Calculated properties

crystal, theory, shortest C–Si bond length between adsorbate and surface [Å], shortest C–Ti bond length between adsorbate and surface [Å], shortest N–Si bond length between adsorbate and surface [Å], shortest N–Ti bond length between adsorbate and surface [Å], d(C–H) in the adsorbate [Å], d(C–N) in the adsorbate [Å]
"CH₂N adsorbed on the silicon-terminated (021) face of the C49 polymorph of TiSi₂ (a axis shortest, b axis longest)", rev-vdW-DF2, 2.36, 2.37, 1.79, 2.16, 1.10, 1.41